Computed values

r2SCAN+rVV10 gives zirconium tritelluride (P2₁/m) a crystallographic density Dx of 6.64 g/cc, an energy above the convex hull of competing phases of -15 meV per atom, a cohesive energy per atom of 4.17 eV/atom and a N(EF) of 0.30 per eV per atom. In the lab, it shows a density of 6970 kg/m³.

r²SCAN predicts that LaPtGa₂ intermetallic (Cmcm) has a crystallographic density Dx of 9.52 g/cc, an energy above the convex hull of competing phases of 56 meV per atom, a cohesive energy per atom of 4.78 eV/atom and a N(EF) of 0.38 per eV per atom.

r²SCAN predicts that barium calcium oxide (Ba₂CaO₃) (P-3m1) has a crystallographic density Dx of 5.39 g/cc, an energy above the convex hull of competing phases of 89 meV per atom and a cohesive energy per atom of 5.27 eV/atom.

r²SCAN gives alpha′-Ag3In (Pm-3m) a crystallographic density Dx of 9.92 g/cc, an energy above the convex hull of competing phases of 13 meV per atom, a cohesive energy per atom of 2.79 eV/atom and a N(EF) of 0.29 per eV per atom.

r²SCAN predicts that lithium palladium oxide (Li₂PdO₂) (Immm) has a crystallographic density Dx of 4.91 g/cc and a cohesive energy per atom of 4.08 eV/atom. Experiment gives it a density of 4.85 g/cm³ (Li2CuO2 type, single crystal, X-ray density, single-crystal X-ray diffraction).

r²SCAN gives barium copper scandium telluride (BaCuScTe₃) (Cmcm) a crystallographic density Dx of 5.88 g/cc, an energy above the convex hull of competing phases of -23 meV per atom and a cohesive energy per atom of 4.16 eV/atom.

r2SCAN+rVV10 gives chalcopyrite CuBSe₂ (non-spin-polarized) a crystallographic density Dx of 5.77 g/cc and a cohesive energy per atom of 4.15 eV/atom.

r2SCAN+rVV10 gives zirconium gold antimonide (Zr₂AuSb₄) (P-4m2) (non-spin-polarized) a crystallographic density Dx of 8.62 g/cc, a cohesive energy per atom of 4.31 eV/atom and a N(EF) of 0.354 per eV per atom.